When LaAu3O6 [C2/c] is calculated with r2SCAN, the bulk elastic modulus is 85 GPa.